Calculated properties

HSE06 gives a tungsten-for-titanium substitution in baddeleyite titania (1 of 8 replaced) a calculated maximum bandgap in the neighbourhood of the Fermi energy of 2.539 eV, a calculated ε(lowest unoccupied) − ε(highest occupied) of 1.004 eV, a total magnetic moment per cell of 2 μB and a maximum atom-resolved spin moment of 0.932 μB. Experimentally, undoped TiO2 (phase not stated) has a band gap of 3.04 eV. WC predicts that neutral antisite ruthenium on the titanium sublattice (site 3 of 3) in intermetallic Ti3Ta2NbRu6 in P4mm, no. 99 (calculated in a cell of 24 atoms) has an electronic density of states near the Fermi level (within about 0.4 eV) of 0.895 states/eV per atom. HSE06 predicts that a neutral vacancy on the palladium sublattice (site 3 of 7) in intermetallic Pd13Ag3 in Amm2, no. 38 (Pd-rich limit, 32-atom supercell) (remark: doubtful: it includes the strain energy of another functional's geometry) has a ΔE_f of 1.2 eV. optB88-vdW predicts that Sc2ZrZn in P4/mmm (remark: doubtful: it includes the strain energy of another functional's geometry) has a heat of formation of -0.2 eV per atom. HSE12s gives the (11-20) surface of Zr4GaSnC2 in P-6m2 (6.6 Å film) an electronic density of states near the Fermi level (within about 0.2 eV) of 0.571 states/eV per atom. r²SCAN+D3(BJ)-ATM gives the calcium rhodium silver nitride Ca2RhAgN in P4/mmm, no. 123 an electronic density of states near the Fermi level (within about 0.4 eV) of 0.356 states/eV per atom. r2SCAN gives a lithium-for-magnesium substitution in intermetallic Mg2Pt9Ni in P4/mmm, no. 123 (1 of 8 replaced) a unit-cell parameter a of 3.893 Å, a cell parameter along the c axis of 11.71 Å, an average nearest-neighbor distance at the 12-coordinate dopant site of 2.749 Å and a ΔV_atom/V_atom of -0.170 %. r2SCAN gives a (010) slab of lithium cadmium indium selenide LiCdInSe3 in Cm, no. 8 (d_slab = 6.3 Å) a surface energy of 0.4 J/m². HSE06 gives ordered Ba0.5Sr0.5CaZnN2 in Amm2, no. 38 a directional harmonic mean hole mass ⟨1/m_h*⟩⁻¹ of 0.676 m_0, a G_H of 30.83 GPa, a Young's modulus (Voigt–Reuss–Hill average) of 80.66 GPa, a ΔE_mix vs. I4mm SrCaZnN2 and I4mm BaCaZnN2 of 12.05 meV atom⁻¹, a VRH Poisson's ratio of 0.308 and a polycrystalline P-wave velocity of 5.050 km/s. SevenNet-0 (machine-learned potential) predicts that a lead-for-molybdenum substitution (next to 6 Mo and 2 Ta) in intermetallic TaMo8 in I4/mmm, no. 139 (1 of 24 replaced) has a substitution energy of 2.1 eV. r2SCAN gives a (11-20) slab of ordered Ba0.5Sr0.5ZnSi0.5Sn0.5 in P3m1, no. 156 (d_slab = 8.9 Å) an electron affinity (EA) of 3.0 eV. HSE06 gives a (110) slab of intermetallic Nb5W3 in P4/mmm, no. 123 (d_slab = 11.4 Å) a calculated bandgap energy of 0.0 eV. r2SCAN gives intermetallic ScMo2Al3In in Fmm2, no. 42 a calculated bandgap energy of 0.0 eV. LDA predicts that a (010) slab of potassium chloride KCl2 in C2/m, no. 12 (d_slab = 4.3 Å) has an electron affinity (EA) of 3.6 eV. DD-RSH-CAM gives a neutral Ga-on-In antisite (site 1 of 3) in Sc2In3GaN6 in P3m1 (36-atom cell) a calculated maximum bandgap in the neighbourhood of the Fermi energy of 2.439 eV and a calculated ε(lowest unoccupied) − ε(highest occupied) of 2.439 eV. PBEsol predicts that the gold germanide Au8Ge in I4/mmm, no. 139 has a cell volume per atom of 17 Å3/atom. SevenNet-l3i5 (machine-learned potential) predicts that a lanthanum-for-strontium substitution in intermetallic Sr2Pt3NiAl4 in C222, no. 21 (1 of 6 replaced) has a substitution energy of -0.7 eV. BEEF-vdW predicts that Mg5PdAl in P4/mmm has an electronic density of states near the Fermi level (within about 0.4 eV) of 0.347 states/eV per atom. r2SCAN gives a neutral Te-on-Ge antisite in La4GePTe2 in P2/m (32-atom cell) an average outward movement of the atoms coordinating the defect site of 0.144 Å and a maximum atomic displacement in the host lattice of 0.149 Å. r2SCAN predicts that a neutral Sb-on-Ga antisite (5-fold site) in Sr2Pt4Ga3Sb in P-4m2 (30-atom cell) has an average outward movement of the atoms coordinating the defect site of 0.156 Å and a maximum atomic displacement in the host lattice of 0.224 Å. r2SCAN gives an aluminum-for-cadmium substitution in intermetallic Ba2Cd in I4/mmm, no. 139 (1 of 9 replaced) a substitution energy of 0.4 eV. HISS predicts that intermetallic TaW3Mo4 in Immm, no. 71 has a calculated bandgap energy of 0.0 eV. ωB97X gives Ti4FeRu3Al8 in P-43m a calculated bandgap energy of 4.4 eV. PBEsol gives Cu3AgGe2S6 in P1, no. 1 a heat of formation of -0.3 eV per atom. OFR2 gives a (100)-cut slab of intermetallic CaAuGa (around 8 Å in thickness, indices relative to the ordered structure's axes, outermost Ca exchanged for Sr) an electronic density of states near the Fermi level (within about 0.2 eV) of 0.593 states/eV per atom. HISS gives the (11-20) surface of KScSe2 in R-3m (9.9 Å film) (remark: doubtful: it includes the strain energy of another functional's geometry) a surface energy of 0.6 J/m². r²SCAN+rVV10 gives a neutral Ga-on-As antisite (site 3 of 4) in Ga3B5N4As4 in Cm (32-atom cell) an electronic density of states near the Fermi level (within about 0.4 eV) of 0.087 states/eV per atom. HSE06 gives a (010) slab of intermetallic Fe2Co2Al7 in C2/m, no. 12 (d_slab = 11.1 Å) a magnetization M of 0.6 μB per atom. LDA gives a (100) slab of titanium tungsten boride Ti2WB2 in P4/mbm, no. 127 (d_slab = 6.0 Å) an electronic density of states near the Fermi level (within about 0.2 eV) of 0.738 states/eV per atom. PBEsol predicts that a (101) slab of intermetallic MnCo3Al2 in P4/mmm, no. 123 (d_slab = 8.0 Å) has a surface energy of 3.0 J/m². r²SCAN+SOC predicts that intermetallic Ta3W4Mo in P4/mmm, no. 123 has an electronic density of states near the Fermi level (within about 0.2 eV) of 0.474 states/eV per atom. DD-r²SCANH predicts that a neutral vacancy on the aluminum sublattice in ordered CuIn0.5Al0.5O2 in Pmma, no. 51 (calculated in a cell of 32 atoms) has a calculated ε(lowest unoccupied) − ε(highest occupied) of 0.000 eV, a total magnetic moment per cell of 3 μB and a maximum atom-resolved spin moment of 0.296 μB.